First-principles data

Sc₆Cu₅Zn in Cmmm, no. 65
functional: r2SCAN
shortest Sc–Cu bond length: 2.79 Å
shortest Sc–Zn bond length: 2.84 Å

Ba₂MgZn₂ in C2/c, no. 15
functional: r2SCAN
Zn–Zn nearest-neighbor distance: 2.57 Å
shortest Mg–Zn bond length: 3.09 Å
shortest Ba–Zn bond length: 3.44 Å

AgPSe₃ in P2₁/c, no. 14
functional: r2SCAN+rVV10
shortest P–Se bond length: 2.18 Å
shortest Ag–Se bond length: 2.62 Å

CeHf₂MoO₈ in Cmmm, no. 65
functional: r2SCAN+U
shortest Mo–O bond length: 2.04 Å
shortest Hf–O bond length: 2.07 Å
shortest Ce–O bond length: 2.21 Å

Na₂Co₂MnO₆ in C2/m, no. 12
functional: r2SCAN+U
shortest Mn–O bond length: 1.90 Å
shortest Co–O bond length: 1.91 Å
shortest Na–O bond length: 2.34 Å

Li₂ScNpTe₄ in P2/m, no. 10
functional: r2SCAN+rVV10
shortest Li–Te bond length: 2.95 Å
shortest Sc–Te bond length: 2.96 Å
shortest Np–Te bond length: 3.11 Å

Y₃Zn₄In₂ in C2/m, no. 12
functional: r2SCAN
Zn–Zn nearest-neighbor distance: 2.50 Å
shortest Zn–In bond length: 2.69 Å
shortest Y–Zn bond length: 3.01 Å

CaSnCl₆ in C2/m, no. 12
functional: r2SCAN+rVV10
shortest Sn–Cl bond length: 2.45 Å
shortest Ca–Cl bond length: 2.71 Å